rev-vdW-DF2 run on adsorbed CH3OH on the rhodium (211) surface already bearing 1.7 methylcyclopentadienyl groups per square nanometer, slab cell with a surface area of 1.78 nm² (remark: the layer has a lower arrangement that the search missed) finished: shortest bond from adsorbate O to surface Rh = 2.31 Å, C-H bond length within the adsorbate = 1.10 Å, C-O bond length within the adsorbate = 1.44 Å, O-H bond length within the adsorbate = 1.00 Å